First-principles data

| Formula | Space group | System | Theory | Lowest zone-center optical phonon frequency (negative if imaginary) [1/cm] |
|---|---|---|---|---|
| ordered Cd0.5Hg0.5S | #156 | ε_biax = +2.4% in the (10-10) plane, all other strains zero | Stillinger-Weber (force field) | 72.74 |
| WTaC2 | #123 | - | MACE-MPA-0 (machine-learned potential) | 13.85 |
| ZnPdAl2 | Fm-3m | - | PBE | 78.97 |
| InAlO3 | R-3c | - | PBE | -137.9 |
| Mo3NbN4 | #187 | - | PET-MAD-S 1.6 (machine-learned potential) | 115.0 |
| indium nitride | - | - | r2SCAN | 87.04 |
| Cr6AlSiC4 | P-6m2 | - | PET-OMat-S (machine-learned potential) | 69.91 |
| ordered HgSe0.5Te0.5 | #156 | - | PBE | 18.15 |
| MoSSe | - | isolated sheet, biaxial in-plane strain ε = +1% | Stillinger-Weber (force field) | 201.3 |
| Cu2AgSb | #216 | 4 GPa | r2SCAN | 52.40 |
| Zn5HgS5Te | #156 | - | MACE-MPA-0 (machine-learned potential) | 18.36 |
| ordered Ge0.125Si0.875 | #38 | - | PET-OMAD-S (machine-learned potential) | 80.74 |
| disilicon dinitride oxide | #36 | - | PET-OMat-S (machine-learned potential) | 176.0 |
| mercuric fluoride | #225 | - | PW91 | 175.4 |
| BaSrSnZrO6 | Pmmm | - | PBEsol | -87.73 |
| Hg4Ni | #229 | 1.5 GPa | r2SCAN | 34.34 |
| tetragonal BTO | #99 | (110) in-plane biaxial strain of +2% | PBE | -168.1 |
| NiRuSi2 | #4 | - | PBEsol | 143.9 |
| ordered Hg0.5Zn0.5S0.5Se0.5 | #160 | - | Stillinger-Weber (force field) | 68.92 |
| CuPt-ordered Ga0.5Al0.5As | #160 | - | PET-OMat-S (machine-learned potential) | 64.87 |
| tantalum disulfide | - | isolated sheet, biaxial in-plane strain ε = +1% | r2SCAN | 219.5 |
| ordered W0.5Mo0.5Se2 | - | isolated sheet | PBE | 100.3 |
| ordered Mg0.5Cd0.5S | #160 | - | PBEsol | 57.74 |
| β-PbO2 | P42/mnm | -3% uniaxial strain along [001], other dimensions held | PBE | -47.51 |